First-principles data

CaMoON2 in P1 by r²SCAN → r2SCAN E$_{g}$ w/o SOC 1.24 eV
monoclinic CuTeSeCl in P2$_{1}$/c by r²SCAN → r2SCAN E$_{g}$ w/o SOC 0.97 eV
CsAuF6 in R-3 by r²SCAN → r2SCAN E$_{g}$ w/o SOC 2.94 eV
rhombohedral ZnThN$_{2}$ in R$\bar{3}$m by r²SCAN → r2SCAN E$_{g}$ w/o SOC 2.35 eV
trigonal NaLi$_{2}$LaP$_{2}$ in P$\bar{3}$m1 by r²SCAN → r2SCAN E$_{g}$ w/o SOC 1.05 eV
orthorhombic CsAg$_{2}$Br$_{2}$Cl in Cmcm by r²SCAN → r2SCAN E$_{g}$ w/o SOC 2.72 eV
orthorhombic NaTlBr$_{4}$ in Cmcm by r²SCAN → r2SCAN E$_{g}$ w/o SOC 1.91 eV
orthorhombic Fr$_{2}$LiPS$_{4}$ in Fddd by r²SCAN → r2SCAN E$_{g}$ w/o SOC 3.16 eV
triclinic C$_{12}$H$_{9}$Cl$_{4}$NO in P$\bar{1}$ by r²SCAN → r2SCAN E$_{g}$ w/o SOC 3.69 eV
rhombohedral TiTa(PO$_{4}$)$_{3}$ in R3c by r²SCAN → r2SCAN E$_{g}$ w/o SOC 3.45 eV
BaCeV₂O₈ in #164 by r²SCAN → r2SCAN E$_{g}$ w/o SOC 2.18 eV
RbBaHgBi in F-43m by r²SCAN → r2SCAN E$_{g}$ w/o SOC 0.91 eV
BiAlTeO6 in P312 by r²SCAN → r2SCAN E$_{g}$ w/o SOC 3.11 eV
orthorhombic RaCaMgP$_{2}$ in Cmc2$_{1}$ by r²SCAN → r2SCAN E$_{g}$ w/o SOC 1.09 eV
C24H21F2NO3 in P1 by r²SCAN → r2SCAN E$_{g}$ w/o SOC 3.71 eV
tetragonal Sr$_{2}$PbCl$_{6}$ in P4$_{2}$/mnm by r²SCAN → r2SCAN E$_{g}$ w/o SOC 5.02 eV
monoclinic GeSi$_{2}$As$_{3}$ in C2/m by r²SCAN → r2SCAN E$_{g}$ w/o SOC 1.07 eV
monoclinic Ca$_{3}$Ta$_{2}$O$_{8}$ in C2/c by r²SCAN → r2SCAN E$_{g}$ w/o SOC 4.72 eV
tetragonal Li$_{2}$TlAlTe$_{4}$ in I$\bar{4}$ by r²SCAN → r2SCAN E$_{g}$ w/o SOC 1.25 eV
rhombohedral LaIClF in R3m by r²SCAN → r2SCAN E$_{g}$ w/o SOC 3.32 eV
RbCuTeBr6 in C2 by r²SCAN → r2SCAN E$_{g}$ w/o SOC 1.36 eV
LaZnInTe₃ in #63 by r²SCAN → r2SCAN E$_{g}$ w/o SOC 1.29 eV
monoclinic Cd$_{2}$PdF$_{8}$ in C2/m by r²SCAN → r2SCAN E$_{g}$ w/o SOC 2.46 eV
orthorhombic C$_{11}$H$_{8}$N$_{2}$ in Fdd2 by r²SCAN → r2SCAN E$_{g}$ w/o SOC 3.10 eV
rhombohedral Ca$_{2}$TeSe in R$\bar{3}$m by r²SCAN → r2SCAN E$_{g}$ w/o SOC 1.91 eV
orthorhombic BaSn$_{2}$O$_{3}$ in Cmcm by r²SCAN → r2SCAN E$_{g}$ w/o SOC 0.99 eV
rhombohedral Na$_{3}$PbIn$_{3}$Br$_{8}$ in R$\bar{3}$m by r²SCAN → r2SCAN E$_{g}$ w/o SOC 2.48 eV
Cd2SnAs4 in Pnma by r²SCAN → r2SCAN E$_{g}$ w/o SOC 0.46 eV
orthorhombic Rb$_{2}$AuSbS$_{4}$ in Pbcm by r²SCAN → r2SCAN E$_{g}$ w/o SOC 1.76 eV
AuRhCl4 in C2/c by r²SCAN → r2SCAN E$_{g}$ w/o SOC 1.99 eV
rhombohedral ZnSc$_{2}$GeO$_{6}$ in R3 by r²SCAN → r2SCAN E$_{g}$ w/o SOC 4.13 eV
β-SnSe in Cmcm by r²SCAN → r2SCAN E$_{g}$ w/o SOC 0.31 eV [observed: SnSe (α, Pnma): band gap = 0.86 eV]